{"compound": "rock salt cadmium sulphide", "space_group": "Fm-3m, no. 225", "method": "PBE", "G_VRH [GPa]": 33.75, "E_Hill [GPa]": 87.60, "second-order elastic constant C11 [GPa]": 119.1, "second-order elastic constant C12 [GPa]": 48.68, "second-order elastic constant C44 [GPa]": 32.82, "measured": "CdS (hexagonal, P63mc): shear modulus 15 GPa (293 K, polycrystal average from single-crystal data), Young's modulus 42 GPa (293 K, polycrystal average from single-crystal data)"}
{"compound": "ZnTl2Br4", "space_group": "P2_1, no. 4", "method": "PET-OMat-S (machine-learned potential)", "G_VRH [GPa]": 3.38, "E_Hill [GPa]": 8.85, "Poisson's ratio (Hill)": 0.309, "polycrystalline P-wave velocity [km/s]": 1.543, "polycrystalline transverse sound velocity [km/s]": 0.810, "Debye temperature derived from elastic moduli [K]": 81.25}
{"compound": "MgHgS2", "space_group": "R3m", "method": "PET-MAD-S 1.6 (machine-learned potential)", "G_VRH [GPa]": 16.06, "E_Hill [GPa]": 43.99, "second-order elastic constant C11 [GPa]": 83.08, "second-order elastic constant C12 [GPa]": 46.55, "second-order elastic constant C13 [GPa]": 39.53, "second-order elastic constant C33 [GPa]": 87.33}
{"compound": "AlGaIn2O6", "space_group": "Cm, no. 8", "method": "PBE", "G_VRH [GPa]": 36.34, "E_Hill [GPa]": 97.32, "Poisson's ratio (Hill)": 0.339, "polycrystalline P-wave velocity [km/s]": 5.099, "polycrystalline transverse sound velocity [km/s]": 2.517}
{"compound": "Fe", "space_group": "Fm-3m", "method": "PET-OMat-S (machine-learned potential)", "G_VRH [GPa]": 99.93, "E_Hill [GPa]": 229.5, "second-order elastic constant C11 [GPa]": 168.7, "second-order elastic constant C12 [GPa]": 78.71, "second-order elastic constant C44 [GPa]": 169.1, "measured": "Fe (Im-3m): shear modulus 81.6 GPa (293 K), Young's modulus 211 GPa (electrolytic iron)"}
{"compound": "P2Se3", "space_group": "P21/c", "method": "SevenNet-0+D3(BJ) (machine-learned potential)", "G_VRH [GPa]": 6.67, "E_Hill [GPa]": 17.89, "Poisson's ratio (Hill)": 0.341}
{"compound": "AlScN2", "space_group": "P3m1, no. 156", "method": "MACE-MPA-0 (machine-learned potential)", "G_VRH [GPa]": 57.90, "E_Hill [GPa]": 155.2, "second-order elastic constant C11 [GPa]": 266.5, "second-order elastic constant C12 [GPa]": 121.0, "second-order elastic constant C13 [GPa]": 123.6, "second-order elastic constant C33 [GPa]": 201.1}
{"compound": "Hf2SiN4", "space_group": "Fd-3m, no. 227", "system": "in the unit cell of Ge2SiN4", "method": "MACE-MPA-0 (machine-learned potential)", "G_VRH [GPa]": 146.2, "E_Hill [GPa]": 400.4, "second-order elastic constant C11 [GPa]": 686.2, "second-order elastic constant C12 [GPa]": 426.0, "second-order elastic constant C44 [GPa]": 157.9, "Poisson's ratio (Hill)": 0.370}
{"compound": "YScN2", "space_group": "P2/m, no. 10", "method": "PET-OMAD-S (machine-learned potential)", "G_VRH [GPa]": 136.5, "E_Hill [GPa]": 325.9, "Poisson's ratio (Hill)": 0.194, "polycrystalline P-wave velocity [km/s]": 8.252, "polycrystalline transverse sound velocity [km/s]": 5.085, "Debye temperature derived from elastic moduli [K]": 715.3}
{"compound": "Pt3RhAl4", "space_group": "R3", "method": "PET-OMat-S (machine-learned potential)", "G_VRH [GPa]": 74.42, "E_Hill [GPa]": 196.6, "second-order elastic constant C11 [GPa]": 284.9, "second-order elastic constant C12 [GPa]": 132.6, "second-order elastic constant C13 [GPa]": 134.9, "second-order elastic constant C33 [GPa]": 272.3}
{"compound": "Eu2OTe", "space_group": "R-3m", "method": "MACE-MPA-0 (machine-learned potential)", "G_VRH [GPa]": 22.10, "E_Hill [GPa]": 58.65, "second-order elastic constant C11 [GPa]": 75.41, "second-order elastic constant C12 [GPa]": 53.65, "second-order elastic constant C13 [GPa]": 39.18, "second-order elastic constant C33 [GPa]": 94.53}
{"compound": "Ag9InGeBi", "space_group": "P3m1", "method": "PET-OMAD-S (machine-learned potential)", "G_VRH [GPa]": 18.38, "E_Hill [GPa]": 51.64, "second-order elastic constant C11 [GPa]": 118.9, "second-order elastic constant C12 [GPa]": 77.03, "second-order elastic constant C13 [GPa]": 72.80, "second-order elastic constant C33 [GPa]": 128.9}